RPBE gives omega-Ta (P6/mmm) (remark: doubtful: it includes the strain energy of another functional's geometry) an E − E_bcc of 224.1 meV per atom.
PBE+U gives RbNiSO₄ (P2₁) a largest local magnetic moment (spin contribution) of 0.970 Bohr magnetons.
PBEsol predicts that tantala (Cmmm) has a longest Ta–neighbour distance in the first coordination sphere of 2.193 Å.
r2SCAN gives PtNi₃Si₄ (Pm) a DOS within ~0.2 eV of EF of 0.265 states/eV per atom.